First-principles data

r2SCAN meta-GGA run on Ti3Ru5 (Cmmm) finished: electronic density of states near the Fermi level (within about 0.2 eV) = 0.930 states/eV per atom